Simulation summary

When gaseous LaEt2(OH)⁻ (doublet, anion of: diethyl(hydroxo)lanthanum) is calculated with ωB97X-D3(BJ), the highest Hirshfeld spin population on one ethyl ligand is 0.06 and the Hirshfeld spin population on the hydroxo ligand is 0.01.